tetragonal Al3Zr (I4/mmm), unsupported Ø 0.79 nm nanowire with [110] axial orientation, made, D0₂₃-type, 16 atoms per period along the axis, Al12Zr4 by DFT (r2SCAN) -> share of the bulk's bonds lost in the ideal cut (bonds of up to 3.4 Å) 33 %, share of undercoordinated atoms in the ideal cut 88 %